{"compound": "amorphous Ga-Zn oxide (Ga:Zn = 2:1)", "system": "O atom (bonded to 3 Ga; 3.35 Å from the defect) at an O vacancy (charge +2; the missing O was bonded to 2 Ga and 1 Zn; nearest metals Zn at 2.4 Å, Ga at 2.5 Å, Ga at 2.8 Å, Ga at 2.9 Å and Zn at 3.3 Å)", "method": "HSE06 on r2SCAN geometries", "remark": "such values missed their lab check; a learned potential made the glass", "quadrupole coupling C_Q of ¹⁷O [MHz]": 5.52}
{"compound": "a-InGaO (In:Ga = 1:2)", "system": "O atom (bonded to 1 In and 2 Ga at 1.87 to 2.18 Å), defect-free, melt-quenched sample 5", "method": "LAK on r2SCAN geometries", "remark": "such values missed their lab check; a learned potential made the glass", "quadrupole coupling C_Q of ¹⁷O [MHz]": 4.63}
{"compound": "a-InZnO (In:Zn = 5:1)", "system": "O atom (bonded to 4 In; 3.58 Å from the defect) at interstitial H (charge -1; as a hydroxyl; nearest metals Zn at 2.4 Å, Zn at 2.4 Å, Zn at 2.5 Å, In at 2.5 Å and In at 3.1 Å)", "method": "r2SCAN", "remark": "such values missed their lab check; a learned potential made the glass; metals trap two of the electrons, and in HSE06 such forms are almost never as stable as charge +1; includes a lasting rearrangement of the glass", "quadrupole coupling C_Q of ¹⁷O [MHz]": -2.44, "field-gradient asymmetry η": 0.79}
{"compound": "amorphous In-Ga-Zn oxide (In:Ga:Zn = 2:3:1)", "system": "O atom (bonded to 1 In and 2 Ga at 1.86 to 2.24 Å), defect-free, quenched sample 6", "method": "LAK on r2SCAN geometries", "remark": "such values missed their lab check; a learned potential made the glass; the sign means little, as η is near 1", "quadrupole coupling C_Q of ¹⁷O [MHz]": 5.96}
{"compound": "a-InZnO (In:Zn = 2:1)", "system": "O atom (bonded to 3 In; 2.93 Å from the defect) at an O vacancy (charge 0; the missing O was bonded to 3 In; nearest metals In at 1.6 Å, In at 2.0 Å, In at 2.4 Å, Zn at 3.1 Å and In at 3.5 Å)", "method": "r2SCAN", "remark": "such values missed their lab check; a learned potential made the glass", "quadrupole coupling C_Q of ¹⁷O [MHz]": -2.93, "field-gradient asymmetry η": 0.26}
{"compound": "amorphous In-Ga oxide (In:Ga = 1:5)", "system": "O atom (bonded to 3 Ga; 2.26 Å from the defect) at interstitial H (charge -1; as a hydroxyl; nearest metals Ga at 2.2 Å, Ga at 2.3 Å, Ga at 2.3 Å, Ga at 2.6 Å and Ga at 2.7 Å)", "method": "HSE06 on r2SCAN geometries", "remark": "such values missed their lab check; a learned potential made the glass; metals trap two of the electrons, and in HSE06 such forms are almost never as stable as charge +1; includes a lasting rearrangement of the glass", "quadrupole coupling C_Q of ¹⁷O [MHz]": 5.28}